First-principles data

Cu2ZnGeSe4 (I-4), (110) surface, ending in CuGeSe2 over CuZnSe2 and, on the other side, ending in CuZnSe2 over CuGeSe2
functional: DFT-r2SCAN
averaged surface energy E<sub>surf</sub>: 0.50 J m-2
mean direction-averaged surface stress (tensile positive): 0.5 N/m

CsTbZnSe3 (Cmcm), Li on Zn's site, in the growth that favours it most
functional: r2SCAN+rVV10 with HSE06 band edges
remark: further charges may be stable
energy of defect formation with the Fermi level at the gap centre: -0.45 eV

Ag3TaS4 (P-43m), Ni on Ta's site
functional: r2SCAN+rVV10 with HSE06 band edges
remark: further charges may be stable
full width at half maximum of the emission band at room temperature for electron capture at charge 0: 0.21 eV

CoIn<sub>2</sub> (P-1, #2), (11-1)-oriented surface, In-terminated, with Co beneath
functional: DFT-r2SCAN
surface energy γ: 0.76 J m-2

BaYAgO<sub>3</sub> (P2<sub>1</sub>/m, #11), (10-1)-oriented surface, O-terminated, with YO beneath
functional: DFT-r2SCAN
isotropic surface stress f (tensile positive): 0.8 N/m

LaZr<sub>2</sub>F<sub>11</sub> (Ibam, #72)
functional: DFT-r2SCAN
average volume per atom: 15.8 Å³ per atom

EuC<sub>6</sub> (P6<sub>3</sub>/mmc, #194), (0001)-oriented surface, Eu-terminated, with 6 C beneath
functional: DFT-r2SCAN
work function: 2.91 eV

rock salt tantalum nitride, dilute F substitutional on N
functional: DFT-r2SCAN
remark: with a chemical potential of -1.9 eV for the replaced atom
solution energy E<sub>sol</sub> (elemental solute reference): -2.17 eV